Within DFT-r2SCAN, Al5PAs3Sb (Cm, #8) is found to have a hole conductivity effective mass (directional harmonic mean) of 0.363 m_e.
W3MoS8 (Imm2) (+2.25% shear strain between [100] and [010]) was studied in GFN1-xTB (tight binding), where its hole conductivity effective mass (directional harmonic mean) equals 1.014 m_e.
Within revPBE, ScAlO3 (R32) (remark: doubtful) is found to have a hole conductivity effective mass (directional harmonic mean) of 1.242 m_e.
KAgMnS2 (I-4m2, #119) was studied in DFT-PBEsol (remark: not the ground state), where its hole conductivity effective mass (directional harmonic mean) equals 1.639 m_e, its polycrystalline shear modulus in the Voigt-Reuss-Hill approximation equals 13.39 GPa, its Young's modulus E in the Hill approximation equals 35.52 GPa, its c11 equals 76.06 GPa, its c12 equals 21.66 GPa and its c13 equals 17.23 GPa.
CdZnSSe (P3m1) was studied in DFT-PBEsol, where its hole conductivity effective mass (directional harmonic mean) equals 0.247 m_e.
Within AM05, MgIn2TiS6 (R3) is found to have a hole conductivity effective mass (directional harmonic mean) of 1.851 m_e.
Within PBE+D3, Zn5S4Se (R3m, #160) is found to have a hole conductivity effective mass (directional harmonic mean) of 0.385 m_e.
Within r2SCAN+D4, AlB3N4 (P3m1, #156) is found to have a hole conductivity effective mass (directional harmonic mean) of 0.948 m_e.
Within WC, Na2SiO3 (Cmc21, #36) (remark: doubtful) is found to have a hole conductivity effective mass (directional harmonic mean) of 3.225 m_e.
Within DFT-r2SCAN, Ga3AlIn2N6 (P31m, #157) (-3% uniaxial strain along [1-100]) is found to have a hole conductivity effective mass (directional harmonic mean) of 0.436 m_e, an E_strained − E_unstrained of 9.059 meV/atom and an applied uniaxial stress (σ > 0 for tension) of -7.829 GPa.
WMoS2Se2 (Cm, #8) (+2.4% uniaxial strain along [001]) was studied in DFT-PBE, where its hole conductivity effective mass (directional harmonic mean) equals 0.693 m_e.
Within DFT-PBEsol, CuPt-type InGaP2 (+1.5% uniaxial strain along [0001], other dimensions held) is found to have a hole conductivity effective mass (directional harmonic mean) of 0.147 m_e, an E_strained − E_unstrained of 2.190 meV/atom and an applied uniaxial stress (σ > 0 for tension) of 2.177 GPa.
A nanosheet of MoSeTe (+0.75% uniaxial strain in its plane, at right angles to a shortest lattice vector) was studied in rSCAN (remark: doubtful), where its hole conductivity effective mass (directional harmonic mean) equals 0.743 m_e.
Mo2S3Se (P21/m, #11) was studied in PBE+D3(BJ), where its hole conductivity effective mass (directional harmonic mean) equals 0.797 m_e.
monoclinic LiBO2 (-1% biaxial strain in the (001) plane) was studied in DFT-PBEsol (remark: doubtful), where its hole conductivity effective mass (directional harmonic mean) equals 2.053 m_e.
GeBr4 (P-43m, #215) (+1.5% biaxial strain in the (001) plane) was studied in rev-vdW-DF2 (remark: doubtful), where its hole conductivity effective mass (directional harmonic mean) equals 2.472 m_e.
Within DFT-PBE, HfZrGeTiO8 (I-4, #82) is found to have a hole conductivity effective mass (directional harmonic mean) of 2.148 m_e.
SnGeO2 (Cm, #8) was studied in DFT (LDA), where its hole conductivity effective mass (directional harmonic mean) equals 1.042 m_e.
Within GLLB-SC, orthorhombic tridymite (SiO2) (C2221, #20) (-1.5% uniaxial strain along [010]) (remark: doubtful) is found to have a hole conductivity effective mass (directional harmonic mean) of 2.516 m_e.
Ga2AlSbAs2 (Cm) (-2% biaxial strain in the (001) plane) was studied in SCAN, where its hole conductivity effective mass (directional harmonic mean) equals 0.129 m_e.
Within DFT (LDA), MgCd2ZnTe4 (Cm) (+0.5% uniaxial strain along [001]) is found to have a hole conductivity effective mass (directional harmonic mean) of 0.186 m_e.
Within r2SCAN+rVV10, Pb2SnTiO6 (Pmm2, #25) (+6.75% shear strain between [100] and [001]) (remark: doubtful) is found to have a hole conductivity effective mass (directional harmonic mean) of 0.714 m_e.
Within DFT (LDA), Rb2GeSe3 (C2/m, #12) is found to have a hole conductivity effective mass (directional harmonic mean) of 1.599 m_e.
Within DFT-r2SCAN, tetragonal ZrO2 (at 2.5 GPa) (remark: doubtful) is found to have a hole conductivity effective mass (directional harmonic mean) of 1.528 m_e.
Pb2WMoO8 (I-4, #82) (+1.5% biaxial strain in the (100) plane) was studied in DFT-PBE (remark: doubtful), where its hole conductivity effective mass (directional harmonic mean) equals 1.601 m_e.
Within DFT-PBEsol, CdMgGa4O8 (F-43m, #216) (remark: doubtful) is found to have a hole conductivity effective mass (directional harmonic mean) of 3.594 m_e.
In3GaAl2N6 (Cm, #8) (+1% biaxial strain in the (100) plane) was studied in DFT-PBE, where its hole conductivity effective mass (directional harmonic mean) equals 0.337 m_e, its E_strained − E_unstrained equals 2.040 meV/atom and its half-trace of the in-plane stress tensor (compression negative) equals 2.530 GPa.
Within DFT-PBEsol, InGe2TaO6 (P4/mmm) (remark: doubtful) is found to have a hole conductivity effective mass (directional harmonic mean) of 0.661 m_e.
Zn2Hg2S3Se (R3m, #160) was studied in DFT-PBE (remark: doubtful: the gap is so narrow that the bands may be inverted), where its hole conductivity effective mass (directional harmonic mean) equals 0.101 m_e.
PbCdF4 (P4/mmm, #123) (+3% uniaxial strain along [110]) was studied in GLLB-SC (remark: doubtful), where its hole conductivity effective mass (directional harmonic mean) equals 2.493 m_e.
SrIn2TiO6 (R32, #155) was studied in AM05 (remark: doubtful), where its hole conductivity effective mass (directional harmonic mean) equals 1.921 m_e.
Pb3ZrTi2O9 (Cmmm, #65) was studied in r2SCAN+rVV10 (remark: doubtful), where its hole conductivity effective mass (directional harmonic mean) equals 0.497 m_e.